formula; case; functional; remark; result
non-crystalline In–Ga–Zn oxide with [In]:[Ga]:[Zn] = 3:2:1; hydroxyl's O at interstitial H (charge +1); LAK with a full core hole on r2SCAN geometries; "such values missed their lab check; a learned potential made the glass; some sites include a lasting rearrangement of the glass"; "onset of the O K-edge absorption (where the cross-section reaches 0.25 Mb, with 1 eV broadening, calibrated to ZnO's measured peak, mean over the 8 sites where it's bonded to 2 In and 1 Ga) 533.69 eV; onset of the O K-edge absorption (where the cross-section reaches 0.25 Mb, with 1 eV broadening, calibrated to ZnO's measured peak, mean over the 4 sites where it's bonded to 2 In and 1 Zn) 533.24 eV; onset of the O K-edge absorption (where the cross-section reaches 0.25 Mb, with 1 eV broadening, calibrated to ZnO's measured peak, mean over the 5 sites where it's bonded to 1 In and 1 Ga) 533.63 eV; centroid of the O K-edge absorption (over 528 to 548 eV, with 1 eV broadening, calibrated to ZnO's measured peak, mean over 32 sites) 539.38 eV; centroid of the O K-edge absorption (over 528 to 548 eV, with 1 eV broadening, calibrated to ZnO's measured peak, lowest of 32 sites) 538.90 eV; centroid of the O K-edge absorption (over 528 to 548 eV, with 1 eV broadening, calibrated to ZnO's measured peak, highest of 32 sites) 540.01 eV"
amorphous Ga-Zn oxide (Ga:Zn = 2:1); mean spectrum of 8 random O atoms, defect-free, quenched sample 5, 1 eV broadening, energy scale calibrated to ZnO's measured peak; r2SCAN with half a core hole; "such values missed their lab check; a learned potential made the glass"; "onset of the O K-edge absorption (where the cross-section reaches 0.25 Mb) 532.77 eV; centroid of the O K-edge absorption (over 528 to 548 eV) 539.15 eV; peak energy of the O K-edge absorption (the only peak) 537.7 eV"
InGaZnO4 quenched into the amorphous state at 270 K ps⁻¹; "O atom (neighbours Zn at 1.94 Å (which has 4 O), Zn at 2.05 Å (4 O), In at 2.07 Å (5 O), Zn at 2.13 Å (4 O); 1.94 Å from the defect) at an O vacancy (charge +2; the missing O was bonded to 1 In, 1 Ga and 1 Zn; nearest metals Zn at 1.9 Å, In at 2.2 Å, Zn at 2.5 Å, Ga at 3.1 Å and Zn at 3.4 Å), 1 eV broadening, energy scale calibrated to ZnO's measured peak"; r2SCAN with half a core hole; "such values missed their lab check; a learned potential made the glass; includes a lasting rearrangement of the glass"; "onset of the O K-edge absorption (where the cross-section reaches 0.25 Mb) 531.55 eV; centroid of the O K-edge absorption (over 528 to 548 eV) 538.87 eV; peak energy of the O K-edge absorption (1st of 4 peaks) 534.2 eV; peak energy of the O K-edge absorption (2nd of 4 peaks) 539.8 eV; peak energy of the O K-edge absorption (3rd of 4 peaks) 542.6 eV; peak energy of the O K-edge absorption (4th of 4 peaks) 545.0 eV"
non-crystalline In–Ga–Zn oxide with [In]:[Ga]:[Zn] = 2:1:3; O atom (neighbours Zn at 1.92 Å (which has 4 O), Zn at 2.01 Å (5 O), In at 2.03 Å (6 O), In at 2.54 Å (5 O)), defect-free, quenched sample 4, 1 eV broadening, energy scale calibrated to ZnO's measured peak; LAK with a full core hole on r2SCAN geometries; "such values missed their lab check; a learned potential made the glass"; "onset of the O K-edge absorption (where the cross-section reaches 0.25 Mb) 531.46 eV; centroid of the O K-edge absorption (over 528 to 548 eV) 538.48 eV; peak energy of the O K-edge absorption (1st of 3 peaks) 533.3 eV; peak energy of the O K-edge absorption (2nd of 3 peaks) 537.1 eV; peak energy of the O K-edge absorption (3rd of 3 peaks) 542.5 eV"